Ba$_{4}$O$_{3}$ (R$\bar{3}$m) by optB88-vdW => calculated bandgap energy 0.00 eV